- TiAu₄ (No. 139): r²SCAN (remark: doubtful: it relaxed to a cell whose proportions differ from the given one's by over 8%) calculated VBM–CBM gap 0.00 eV
- HfTaWMo (No. 6): PET-OMat-S (machine-learned potential) (remark: without LO-TO splitting) top zone-centre optical mode 187 cm⁻¹